{"formula": "TlPt₂Se₃", "sg": "P3̄m1", "case": "valence-band holes", "xc": "HSE06 with spin–orbit coupling", "maximum power factor divided by relaxation time at 300 K with a Seebeck coefficient magnitude of at least 100 μV/K [×10¹⁰ W/(m K² s)]": 17}
{"formula": "Cs₂Al₂O(PO₄)₂", "sg": "P1̄", "case": "n-type carriers", "xc": "HSE06 with spin–orbit coupling", "maximum PF/τ at 300 K [×10¹⁰ W/(m K² s)]": 2.8, "maximum PF/τ at 600 K [×10¹⁰ W/(m K² s)]": 7.9, "maximum PF/τ at 900 K [×10¹⁰ W/(m K² s)]": 14}
{"formula": "BiGa₂S₄", "sg": "P4/nnc", "case": "valence-band holes", "xc": "r2SCAN with spin–orbit coupling", "maximum PF/τ at 300 K [×10¹⁰ W/(m K² s)]": 12, "maximum PF/τ at 600 K [×10¹⁰ W/(m K² s)]": 19, "maximum PF/τ at 900 K [×10¹⁰ W/(m K² s)]": 20}
{"formula": "tungstic oxide", "sg": "Im3̄", "case": "valence-band holes", "xc": "HSE06 with spin–orbit coupling", "maximum PF/τ at 300 K [×10¹⁰ W/(m K² s)]": 36, "maximum PF/τ at 600 K [×10¹⁰ W/(m K² s)]": 58, "maximum PF/τ at 900 K [×10¹⁰ W/(m K² s)]": 72}
{"formula": "Mg₂OSe", "sg": "Pmmn", "case": "n-type carriers", "xc": "HSE06 with spin–orbit coupling", "maximum PF/τ at 300 K [×10¹⁰ W/(m K² s)]": 6.5, "maximum PF/τ at 600 K [×10¹⁰ W/(m K² s)]": 23, "maximum PF/τ at 900 K [×10¹⁰ W/(m K² s)]": 46}
{"formula": "KScH₂As₂O₈", "sg": "C2/c", "case": "n-type carriers", "xc": "HSE06 with spin–orbit coupling", "maximum PF/τ at 300 K [×10¹⁰ W/(m K² s)]": 3.0, "maximum PF/τ at 600 K [×10¹⁰ W/(m K² s)]": 8.1, "maximum PF/τ at 900 K [×10¹⁰ W/(m K² s)]": 14}
{"formula": "LaGaO3", "sg": "Imma", "case": "electrons", "xc": "HSE06 with spin–orbit coupling", "maximum power factor divided by relaxation time at 600 K with a Seebeck coefficient magnitude of at least 100 μV/K [×10¹⁰ W/(m K² s)]": 7.3, "maximum power factor divided by relaxation time at 900 K with a Seebeck coefficient magnitude of at least 100 μV/K [×10¹⁰ W/(m K² s)]": 14}
{"formula": "ordered GeSe₀.₅S₀.₅", "sg": "Pmc2₁", "case": "n-type carriers", "xc": "r2SCAN with spin–orbit coupling", "maximum PF/τ at 300 K [×10¹⁰ W/(m K² s)]": 25, "maximum PF/τ at 600 K [×10¹⁰ W/(m K² s)]": 60, "maximum PF/τ at 900 K [×10¹⁰ W/(m K² s)]": 95}